DFT results

[DFT (PBEsol)] Li2PbGeS3Se (space group Cc, #9): volume = 21 Å³/atom
[hybrid DFT (HSE06)] VRh2 (space group I4/mmm), on the lattice of CrRh2: elastic Debye temperature θD = 458.1 K